Computed values

DFT (r2SCAN) predicts that orthorhombic Ru3PtGa4 (Pmmm, orthorhombic) has a n(Ru 4d) per atom summed over filled states of 7.5, an occupied Ru 4d band center relative to the Fermi level of -2.07 eV, a n(Pt 5d) per atom summed over filled states of 9.0, an occupied Pt 5d band center relative to the Fermi level of -3.83 eV, a n(Ga 4s) per atom summed over filled states of 0.9 and an occupied Ga 4s band center relative to the Fermi level of -7.66 eV.
DFT (r2SCAN) gives rhombohedral SrLa2Ir (R3m, rhombohedral) a bandgap calculated with spin–orbit coupling (SOC) of 0.00 eV.
r2SCAN+rVV10 gives monoclinic Ba4Pt (P2/m, monoclinic) a Ba 5d projected DOS at the Fermi level (states/eV per Ba atom) of 0.49 and a Pt 5d projected DOS at the Fermi level (states/eV per Pt atom) of 0.030.
DFT (r2SCAN) gives TiTa2Mo (P4/mmm) a ρλ product along the least favorable axis of 15.0 ×10⁻¹⁶ Ω m².
DFT (r2SCAN) predicts that trigonal Sc2Mg3Cu4 (P-3m1, trigonal) has a mean imaginary part of the interband dielectric function from 800 to 2500 nm of 33.
DFT (r2SCAN) gives hexagonal Zr5Ge3N (P63/mcm, hexagonal) a mean imaginary part of the interband dielectric function from 800 to 2500 nm of 25.
DFT (r2SCAN) predicts that orthorhombic NbSn (Cmcm, orthorhombic) has a plasma frequency ωp of 2.75 eV, a root-mean-square Fermi velocity of 3.57 ×10⁵ m/s, a product of electrical resistivity ρ and carrier mean free path λ of 24.5 ×10⁻¹⁶ Ω m², a smallest principal plasma frequency of 1.57 eV, a highest plasma frequency ωp in any direction of 3.58 eV and a ρλ product along the best axis of 14.0 ×10⁻¹⁶ Ω m².
DFT (r2SCAN) gives triclinic V5Mo2Cr2 (P-1, triclinic) a plasma frequency ωp of 4.28 eV, a root-mean-square Fermi velocity of 3.00 ×10⁵ m/s, a product of electrical resistivity ρ and carrier mean free path λ of 8.98 ×10⁻¹⁶ Ω m², a smallest principal plasma frequency of 3.87 eV, a highest plasma frequency ωp in any direction of 4.77 eV and a ρλ product along the best axis of 7.51 ×10⁻¹⁶ Ω m².
r2SCAN+rVV10 gives tetragonal Rb2K2OAt2 (I4/mmm, tetragonal) a n(At 6p) per atom summed over filled states of 5.7 and an occupied At 6p band centre relative to the VBM of -3.11 eV.
DFT (r2SCAN) gives tetragonal Ba2Mg4In3Sn (P-4m2, tetragonal) a mean atomic volume of 30 A^3/atom.
DFT (r2SCAN) gives ScTi2P (Cmcm) a plasma frequency ωp of 2.37 eV, a root-mean-square Fermi velocity of 2.43 ×10⁵ m/s, a product of electrical resistivity ρ and carrier mean free path λ of 22.7 ×10⁻¹⁶ Ω m², a smallest principal plasma frequency of 2.05 eV, a highest plasma frequency ωp in any direction of 2.69 eV and a ρλ product along the best axis of 17.9 ×10⁻¹⁶ Ω m².
DFT (r2SCAN) gives rhombohedral Zr2Zn16In (R3m, rhombohedral) a calculated energy gap of 0.0 eV.
DFT (r2SCAN) gives monoclinic La5CoAg (C2/c, monoclinic) a density of electronic states at εF of 0.89 per eV per atom.
DFT (r2SCAN) gives tetragonal V2Ru5SiB2 (P4/mbm, tetragonal) an average partial charge on vanadium by Bader partitioning of 1.24 e, an average partial charge on ruthenium by Bader partitioning of -0.55 e, an average partial charge on silicon by Bader partitioning of 0.67 e and an average partial charge on boron by Bader partitioning of -0.21 e.
hybrid DFT (HSE06) gives Sr2Bi3V3O14 (P-1) a calculated energy gap of 4.2 eV.
DFT (r2SCAN) predicts that hexagonal Mg3Rh2PdSn3 (P-62m, hexagonal) has a mean atomic volume of 18 A^3/atom.